Computed values

1. monoclinic C6H18F2N2Pd (space group No. 12): r2SCAN+rVV10 density 2.006 g/cm3, average nearest-neighbor distance 1.172 angstrom, cell length a 8.199 angstrom, c-axis lattice parameter 7.280 angstrom, cell angle beta (conventional cell) 95.36 deg